Simulation summary

Calculations on HgNa2SiS4 (I-42m, #121) with PET-OMat-S (machine-learned potential) yield a C44 of 5.09 GPa, a Poisson's ratio (Voigt–Reuss–Hill average) of 0.379, a vL (polycrystal) of 3.869 km/s, a transverse sound velocity vt of the polycrystalline aggregate of 1.709 km/s and a ΘD (elastic) of 196.1 K.
With PET-OMat-S (machine-learned potential), we obtain for Zn2CdHgSe4 (I-42m) a C44 of 27.91 GPa, a maximum zone-centre vibrational frequency of the computational cell of 192.6 cm-1, a Poisson's ratio (Voigt–Reuss–Hill average) of 0.319, a vL (polycrystal) of 3.591 km/s, a transverse sound velocity vt of the polycrystalline aggregate of 1.852 km/s and a ΘD (elastic) of 206.3 K.
Calculations on Sc4Ca3O9 (R-3, #148) with MACE-MPA-0 (machine-learned potential) yield a C44 of 47.29 GPa, a Poisson's ratio (Voigt–Reuss–Hill average) of 0.288, a vL (polycrystal) of 7.910 km/s, a transverse sound velocity vt of the polycrystalline aggregate of 4.316 km/s and a ΘD (elastic) of 604.1 K.
Calculations on PdMo4Si5 (P4/mmm, #123) with PET-MAD-S 1.6 (machine-learned potential) yield a C44 of 84.29 GPa, a Poisson's ratio (Voigt–Reuss–Hill average) of 0.348, a vL (polycrystal) of 6.067 km/s, a transverse sound velocity vt of the polycrystalline aggregate of 2.930 km/s and a ΘD (elastic) of 409.2 K.